Computed values

Q: What does OFR2 give for Ca₂Zn₂CuAl (#63) (remark: doubtful: it includes the strain energy of another functional's geometry)?
A: The mixing energy relative to Ca₂Zn₃Al and Ca₂Cu₃Al in the P63/mmc structure is 0.781 meV/atom.